Calculated properties

[detailed balance with unit sticking on rev-vdW-DF2] Al(CH3)2I adsorbed on Mo(321) (remark: this method missed its lab check on binding energies; some starts fell apart, so it may be short-lived): base-10 logarithm of the desorption rate constant in s⁻¹ at 200 °C = -14.2, base-10 logarithm of the desorption rate constant in s⁻¹ at 300 °C = -8.5, base-10 logarithm of the desorption rate constant in s⁻¹ at 400 °C = -4.5